Computed values

r²SCAN run on HfCu2 (space group I4/mmm) finished: average volume per atom = 14.8 Å³ per atom
r²SCAN run on Ca3Ga2Si2 (space group Immm) finished: average volume per atom = 23.5 Å³ per atom